AlN (Fm-3m), +1.2% shear strain between [001] and [110] | PBEsol | relative permittivity εr (electronic contribution, averaged over directions) 5.155 [lab value: unstrained AlN (P63mc): electronic permittivity 4.6]
monoclinic Fe2CoPdNi4 (C2/m), uniaxial strain ε = +1.5% along [010] | PBE | unit-cell parameter a 7.092 Å | unit-cell edge length b 7.301 Å | lattice parameter c 5.083 Å | theoretical density 9.001 g/cc | mean distance to the closest neighbouring atom 2.542 Å | shortest Pd–neighbor distance in the first coordination shell 2.542 Å